First-principles data

Formula; Symmetry; Case; Theory; Remark; Surface formation energy [J/m2]
SnS; P212121; (010) surface, 8.9 Å film; DFT-PBEsol; -; 0.33
(110)-oriented HfGe surface; Cmcm, orthorhombic; 10.4 Å slab; MS-PBEl; doubtful: it includes the strain energy of another functional's geometry; 2.18
(110)-oriented PdMoTiHf surface; P4mm, tetragonal; 6.8 Å slab; mBEEF; -; 2.08
(100)-oriented Nb₂CaSrO₆ surface; I4̄2m, tetragonal; 5.6 Å slab; DFT-r2SCAN; -; 1.33
(112̄0)-oriented Sn₆CuAu₂Ni₃ surface; P3̄1m, trigonal; 7.0 Å slab; DFT-PBEsol; -; 1.06
(001)-oriented Pt₆Rh₂Ru surface; C2/m, monoclinic; 7.8 Å slab; DFT-HSE06; doubtful: it includes the strain energy of another functional's geometry; 2.42
(010)-oriented RhMg₂Ca surface; Pnma, orthorhombic; 7.8 Å slab; r²SCAN+SOC; doubtful: it includes the strain energy of another functional's geometry; 0.87
YZr5In6; Immm; (001) surface, 20.0 Å film; optPBE-vdW; doubtful: it includes the strain energy of another functional's geometry; 1.32
(112̄0)-oriented ZrYB₄ surface; P6/mmm, hexagonal; 4.8 Å slab; SG4; doubtful: it includes the strain energy of another functional's geometry; 3.10
(001)-oriented Bi₂O₂S surface; Pnnm, orthorhombic; 9.5 Å slab; DFT-r2SCAN; -; 0.71
(010)-oriented SnAu₂SrSe₄ surface; I222, orthorhombic; 11.8 Å slab; DFT-r2SCAN; -; 0.35
(010)-oriented Sn₄Co surface; Ccce, orthorhombic; 17.2 Å slab; DFT (LDA); doubtful: it includes the strain energy of another functional's geometry; 0.70
(112̄0)-oriented AuBa₂N surface; R3̄m, rhombohedral; 10.0 Å slab; DFT-PBEsol; -; 0.53
(010)-oriented Zn₂Mg₂Se₃Te surface; Cm, monoclinic; 6.3 Å slab; r²SCAN+D3(BJ); -; 0.58
Ta3W4Mo; P4/mmm; (110) surface, 11.3 Å film; r²SCAN+SOC; doubtful: it includes the strain energy of another functional's geometry; 3.22
SrNiSi2; R-3m; (10-10) surface, 5.6 Å film; MACE-MPA-0 (machine-learned potential); -; 1.17
(112̄0)-oriented CrCdTlCl₆ surface; P312, trigonal; 6.5 Å slab; r²SCAN+rVV10; doubtful: it includes the strain energy of another functional's geometry; 0.30
Nb2W; I4/mmm; (001) surface, 19.4 Å film; DFT-HSE06; doubtful: it includes the strain energy of another functional's geometry; 2.61
(100)-oriented Hg₂AgBSe₄ surface; I4̄, tetragonal; 8.6 Å slab; r²SCAN+D4; doubtful: it includes the strain energy of another functional's geometry; 0.43
(101̄0)-oriented Co₂Mo surface; P6₃/mmc, hexagonal; 12.0 Å slab; DFT-PBEsol; -; 3.13
(110)-oriented CuHfSc₂ surface; P4/mmm, tetragonal; 8.9 Å slab; WC; doubtful: it includes the strain energy of another functional's geometry; 1.39
(100)-oriented Zn₂Cd₃S₂Te₃ surface; Imm2, orthorhombic; 8.6 Å slab; r²SCAN+rVV10; doubtful: it includes the strain energy of another functional's geometry; 0.41
(101)-oriented Co₂SrSb₂ surface; I4/mmm, tetragonal; 12.0 Å slab; DFT-r2SCAN; -; 0.78
TiPtCuAl; F-43m; (110) surface, 8.6 Å film; EAM (force field); -; 1.47
(101̄1)-oriented Cu₂Co₃ surface; R3̄m, rhombohedral; 4.3 Å slab; r²SCAN+rVV10; doubtful: it includes the strain energy of another functional's geometry; 2.56
(101̄1)-oriented Pd₂V₂C surface; R3̄m, rhombohedral; 7.3 Å slab; PET-MAD-S 1.6 (machine-learned potential); -; 2.05
PtAu3; Pmmm; (110) surface, 7.0 Å film; DFT-PBEsol; -; 1.19
(110)-oriented Pd₃FeTi₄ surface; P4/mmm, tetragonal; 4.0 Å slab; DFT-r2SCAN; doubtful; 1.81
(112̄0)-oriented AlAgZr surface; P6̄m2, hexagonal; 9.0 Å slab; DFT-PBEsol; -; 1.74
(101̄0)-oriented In₂Ti₆N surface; P3̄m1, trigonal; 10.2 Å slab; DFT-r2SCAN; -; 1.71
(100)-oriented InAg₂Au surface; I4/mmm, tetragonal; 8.2 Å slab; TM; doubtful: it includes the strain energy of another functional's geometry; 1.27
(101̄1)-oriented Pd₂ScMg₂ surface; P3̄m1, trigonal; 12.7 Å slab; TM; doubtful: it includes the strain energy of another functional's geometry; 1.28